We ran r²SCAN+U+rVV10 on orthorhombic SnVF8 (Pmna, #53) and found that its highest magnetic moment on any atom is 0.76 Bohr magnetons, its magnetic polarization J is 0.00 T and its magnetic energy difference ΔE = E_other − EFM (lowest-energy other order) is -10 meV per magnetic atom. We ran r²SCAN+rVV10 on the CuAu-ordered Ga0.5Al0.5As (001) surface and found that its E_surf is 1.09 J/m². When hexagonal Ru2ZnB (P-6m2, #187) is calculated with r²SCAN, the density is 9.68 g/cc, the energy relative to competing phases is 88 meV per atom, the cohesive energy of the solid is 5.21 eV atom⁻¹ and the DOS(EF) is 0.75 per eV per atom. We ran r²SCAN on Cs2Na3InO4 (P21/c) and found that its compression modulus is 41 GPa. We ran r²SCAN on orthorhombic AlCrP2O2N4 (Pmc21, #26) and found that its highest magnetic moment on any atom is 2.37 Bohr magnetons, its magnetic polarization J is 0.00 T and its magnetic energy difference ΔE = E_other − EFM (lowest-energy other order) is -118 meV per magnetic atom. When hexagonal Ca10V6O25 (P-6, #174) is calculated with r²SCAN+U, the calculated band gap Eg is 2.72 eV. We ran r²SCAN on orthorhombic FeNi3B2 (Fmm2, #42) and found that its shear modulus G is 107 GPa and its modulus of elasticity in tension is 282 GPa. We ran r²SCAN on cubic Li2Pt3P (P4132, #213) and found that its volume is 15.0 Å³/atom. We ran B3LYP on Hg3SnO2F6 (R-3m) and found that its electronic dielectric constant is 3.15, its lowest optical phonon frequency at Γ is 35 cm^-1 and its highest optical phonon frequency for q → 0 including the nonanalytic term is 591 cm^-1. We ran r²SCAN on tetragonal Nb2CN (I41/amd, #141) and found that its volume is 11.0 Å³/atom. We ran r²SCAN on cubic ScZrPd6 (Fm-3m, #225) (spin-orbit: if heavy) and found that its electrical resistivity due to phonon scattering at 300 K in the direction of highest conductivity (r²SCAN plus any spin-orbit coupling correction) is 5.59 μΩ-cm, its ρ_max/ρ_min over directions (r2SCAN, SOC-corrected where applicable) is 1.00, its Ziman resistivity ρe-ph at T = 77 K (r²SCAN plus SOC correction, if any) is 0.79 μΩ-cm, its (1/ρ)(dρ/dT) of the phonon-limited resistivity at 300 K in r2SCAN with any SOC correction is 0.366 % per K, its electron mean free time in the Drude model at 300 K is 54.4 fs and its unscreened plasma frequency ωp from the r²SCAN functional is 4.01 eV. We ran r²SCAN on the tetragonal Hf2ReB2 (211) surface (P4/mbm, #127) and found that its E_surf is 3.22 J/m². We ran HSE06 on hexagonal NaGaSnN2 (P63mc, #186) and found that its ΔEf is -0.16 eV atom⁻¹. When BaSr2As (R-3m) is calculated with r²SCAN+rVV10, the compression modulus is 15 GPa. When trigonal Nb4C3S2 (P-3m1, #164) (spin-orbit: if heavy) is calculated with anisotropic Eliashberg theory in r²SCAN, the superconducting transition temperature from anisotropic Eliashberg theory in r2SCAN, including any correction for spin-orbit coupling is 0.1 K. We ran r²SCAN+rVV10 on Pb2SiS4 (P21/c) and found that its ΔEf is -0.75 eV atom⁻¹. We ran r²SCAN on rhombohedral diindium triselenide (In2Se3) (R-3m, #166) (carriers: electrons, per-atom: 0.05) and found that its SC transition temperature (r2SCAN, electron-doped, 0.05 e⁻/atom) is 0.0 K, its r2SCAN superconducting transition temperature from anisotropic theory with 0.05 added electrons per atom is 0.1 K, its λ (r2SCAN, electron doping of 0.05 e/atom) is 0.32 and its r2SCAN logarithmically averaged phonon energy ħω_log with 0.05 added electrons per atom is 10.5 meV. When monoclinic KNaAu2O4 (C2/m, #12) (temperature: 300) is calculated with Boltzmann equation in the hybrid HSE06, the mean phonon thermal conductivity at 300 K from Boltzmann transport with the HSE06 hybrid functional is 9.17 W/mK, the HSE06 lattice thermal conductivity along the least conductive direction at 300 K is 1.22 W/mK, the HSE06 anisotropy ratio (max/min) of the lattice thermal conductivity at 300 K is 19.4, the HSE06 average phonon linewidth-to-frequency ratio at 300 K is 3.9 % and the HSE06 BTE fraction of phonon thermal conductivity arising from intermode tunneling at 300 K is 2.75 %. We ran Boltzmann equation in r²SCAN on NaLiBe2As2 (P4/nmm) (temperature: 300) and found that its Tr(κL)/3 at 300 K from DFT (r2SCAN) and the Boltzmann transport equation is 5.85 W/mK, its minimum over directions of the r2SCAN lattice thermal conductivity (LTC) at 300 K is 2.27 W/mK, its r2SCAN anisotropy ratio (max/min) of the lattice thermal conductivity κL at 300 K is 3.4, its r2SCAN average phonon linewidth-to-frequency ratio at 300 K is 2.5 % and its wave-like tunneling fraction of the lattice thermal conductivity at 300 K from the Boltzmann transport equation with r2SCAN is 4.26 %. We ran r²SCAN on the orthorhombic Ca2OBr2 (102) surface (Pnma, #62) and found that its E_surf is 0.24 J/m². When tetragonal Zn3MoO4 (P42/mmc, #131) is calculated with r²SCAN+U, the compression modulus is 145 GPa. We ran r²SCAN on rhombohedral ordered SnSb0.2As0.8 (R-3m, #166) and found that its magnetic moment per atom is 0.00 μB per atom. We ran r²SCAN on the hexagonal YInAl (10-13) surface (P63/mmc, #194) and found that its E_surf is 1.03 J/m². We ran Boltzmann equation in r²SCAN+rVV10 on rhombohedral ordered Mg0.5Zn0.5Se (R3m, #160) (temperature: 300) and found that its direction-averaged lattice thermal conductivity κL at 300 K from dispersion-corrected r2SCAN is 13.7 W/mK, its lowest principal lattice thermal conductivity at 300 K from the phonon Boltzmann equation with r2SCAN force constants is 12.49 W/mK, its max-to-min anisotropy ratio of the phonon thermal conductivity at 300 K from r²SCAN BTE calculations is 1.14, its mean phonon Γ/ω at 300 K (r2SCAN BTE) is 0.77 % and its wave-like tunneling fraction of the lattice thermal conductivity at 300 K from the Boltzmann transport equation with r2SCAN is 0.53 %. We ran HSE06 on monoclinic WMoGe2As2 (Cm, #8) (remark: without spin-orbit coupling) and found that its calculated band gap Eg is 0.12 eV. When tetragonal Cu3Au (I4/mmm, #139) is calculated with r²SCAN, the density is 12.34 g/cc, the energy relative to competing phases is -5 meV per atom, the cohesive energy of the solid is 3.81 eV atom⁻¹ and the DOS(EF) is 0.28 per eV per atom. When tetragonal BaCu2Se2 (I4/mmm, #139) is calculated with PBEsol, with HSE06's band energies, the electron mobility weighted by the density-of-states effective mass to the power 3/2 is 39 cm²/Vs and the mobility of electrons along the unique axis c of a uniaxial crystal is 14 cm²/Vs. We ran r²SCAN on rhombohedral CdZnSeS (R3m, #160) and found that its magnetic moment per atom is 0.00 μB per atom. When ZrW2N4 (Pbcn) (temperature: 300, mass of: N, mass: 31.0) is calculated with Boltzmann equation in r²SCAN, with N's mass set to 31, the wave-like tunneling fraction of the lattice thermal conductivity at 300 K from the Boltzmann transport equation in r2SCAN with the mass of one element altered is 1.51 %, the relative weight of four-phonon processes in the scattering of heat-conducting phonons at 300 K after changing the mass of one atomic species (r2SCAN Boltzmann transport) is 4.6 %, the phonon MFP at 50% κL accumulation at 300 K from the r2SCAN BTE with the atomic mass of one element modified is 64.4 nm, the κph,a (300 K, r2SCAN BTE, modified mass for one atomic species) is 7.85 W/mK, the κl,b (300 K, BTE, r2SCAN, mass substitution on one element) is 21.22 W/mK and the phonon thermal conductivity in the c direction at 300 K from the BTE with r2SCAN force constants and one element assigned a different mass is 25.73 W/mK. When BaSO4 (Pnma) is calculated with HSE06, the calculated band gap Eg is 8.26 eV. We ran HSE06 on tetragonal LiCuO2 (I41/amd, #141) and found that its calculated min. direct gap is 2.04 eV, its density is 5.12 g/cc and its energy relative to competing phases is 100 meV per atom. We ran r²SCAN on rhombohedral Hf4TaMo7 (R-3m, #166) and found that its compression modulus is 201 GPa.